DFT results

1. 4H-SiC, Zr_{Si} center, site 2a, first coordination shell 4 × C, average site–C distance 1.88 Å: DD-RSH-CAM stable dopant charge state q (the only one) 0.00 e
2. zinc-blende GaAs [F-43m], Sc_{Ga} center: r²SCAN with HSE06 band edges stable dopant charge state q (the only one) 0.00 e
3. InAl7N8 [Cm], Y on Al's site, an ordered alloy, on the 2a site with 4 N neighbours at a mean 1.91 Å: HSE06 hybrid DFT (remark: a further charge may be stable) stable dopant charge state q (the only one) 0.00 e
4. α-GeTe [R3m], Pb_{Ge} center: r²SCAN+rVV10 with HSE06 band edges (remark: this method missed its lab check) stable dopant charge state q (the only one) 0.00 e
5. alpha-SnO [P4/nmm], Cr on Sn's site: HSE06 hybrid DFT (remark: a further charge may be stable; this method missed its lab check) stable dopant charge state q (the only one) 0.00 e
6. zinc-blende CdS, Ni_{Cd} center: DD-RSH-CAM (remark: this method missed its lab check) stable dopant charge state q (the only one) 0.00 e
7. cubic BAs [F-43m], P_{As} center: r²SCAN with HSE06 band edges stable dopant charge state q (the only one) 0.00 e
8. cubic InAs [F-43m], Ga_{In} center: DD-RSH-CAM (remark: this method missed its lab check) stable dopant charge state q (the only one) 0.00 e
9. tellurantimony (Sb2Te3), Mo_{Sb} center: DD-RSH-CAM (remark: this method missed its lab check) stable dopant charge state q (the only one) 0.00 e
10. 2H-WSe2 [P6_3/mmc], Mo_{W} center: DD-RSH-CAM (remark: a further charge may be stable) stable dopant charge state q (the only one) 0.00 e
11. zinc-blende InP [F-43m], B on In's site: r²SCAN+rVV10 with HSE06 band edges stable dopant charge state q (the only one) 0.00 e
12. zinc-blende GeSi [F-43m], Pb on Si's site: HSE06 hybrid DFT stable dopant charge state q (the only one) 0.00 e